With detailed balance with unit sticking on r2SCAN+rVV10//rev-vdW-DF2, we obtain for (CH₃)₂NNH₂ on Mo(110) (remark: the same calculation in rev-vdW-DF2 missed its lab check on binding energies) a log10 k<sub>des</sub>(200 °C) in s⁻¹ of -2.2, a log10 k<sub>des</sub>(300 °C) in s⁻¹ of 1.3 and a log10 k<sub>des</sub>(400 °C) in s⁻¹ of 3.7.